Computed values

compound; symmetry; system; method; remark; result; observed
intermetallic Cu2Co3; No. 164; -; DFT-PBE; -; "near-Fermi-level density of states (DOS, window half-width ≈ 0.2 eV) 1.315 states/eV per atom; degree of spin polarisation around EF -82.20 %; max. atomic spin moment ms 1.713 μB; Drude ħω_p (rms average over x, y and z) 4.506 eV; intraband plasma frequency ωp (E ∥ ab) 4.369 eV; c-axis Drude plasma frequency 4.769 eV"; -
Pb9Si; R3m; -; DFT-PBEsol; -; E_form 0.37 eV atom⁻¹; -
Na2LiOs2O6 (sodium lithium osmium oxide); No. 148; -; MACE-MPA-0 (machine-learned potential); doubtful: it relaxed to a cell whose proportions differ from the given one's by over 8%; lowest optical phonon frequency at Γ (imaginary shown as negative) -44.09 cm⁻¹; -
VMoN2 (vanadium molybdenum nitride); No. 123; -; WC; doubtful; net spin moment 0.08 μB/atom; -
CuPt-ordered Ga2PAs; -; -; DFT (LDA); doubtful: it includes the strain energy of another functional's geometry; E_form -0.33 eV atom⁻¹; -
intermetallic YPb3; No. 221; -; DFT-PBEsol; -; "mean Fermi velocity ⟨vF⟩ 6.123 10⁵ m/s; Voigt–Reuss–Hill shear modulus 13.02 GPa; modulus of elasticity (Hill average) 36.31 GPa; elastic constant C11 64.45 GPa; elastic constant C12 53.87 GPa; elastic constant C44 23.41 GPa"; -
SnSiO4; Pc; +2% uniaxial strain along [010]; DFT-PBEsol; doubtful; hole effective mass (harmonic mean over directions) 5.069 m_0; -
FeSnF4 (iron tin fluoride); No. 65; -; DFT-PBE; -; average electron effective mass 0.79 m_0; -
Ge3Si3N8; No. 5; +2.25% biaxial strain in (010), no Poisson relaxation; DFT-PBE; -; "avg. NN distance rNN 1.802 Å; smallest first-neighbour distance of nitrogen 1.767 Å; largest N–ligand distance in the first coordination shell 1.921 Å"; -
AgLa3GeS7; No. 173; -; DFT (r2SCAN); -; theoretical bandgap energy 2.29 eV; band gap 2.5 eV (hexagonal)
Ta2Nb3As5 (tantalum niobium arsenide); No. 12; -; PET-OMat-S (machine-learned potential); -; volume 19.0 Å3/atom; -
Tl2O (thallium oxide); -; sheet, both in-plane lattice constants changed by -1.5%; DFT-PBE; -; conduction band minimum below the vacuum level 3.79 eV; -
BN; No. 194; (0001) plane strained biaxially by +1%; r2SCAN+rVV10; -; "energy difference ΔE with respect to the unstrained lattice 6.110 meV atom⁻¹; average in-plane stress (tensile positive) 10.72 GPa"; -
InAlO3 (indium aluminum oxide); No. 155; (0001) plane strained biaxially by +0.5%; MACE-MPA-0 (machine-learned potential); -; "energy difference ΔE with respect to the unstrained lattice 0.680 meV atom⁻¹; average in-plane stress (tensile positive) 1.994 GPa"; -
TiTa2NbC4; R3m; -; DFT (r2SCAN); -; near-Fermi-level density of states (DOS, window half-width ≈ 0.2 eV) 0.294 states/eV per atom; -
VNiF (vanadium nickel fluoride); No. 160; (0001) plane strained biaxially by -1.5%; DFT (LDA); -; "near-Fermi-level density of states (DOS, window half-width ≈ 0.2 eV) 0.952 states/eV per atom; mean Fermi velocity ⟨vF⟩ 2.629 10⁵ m/s"; -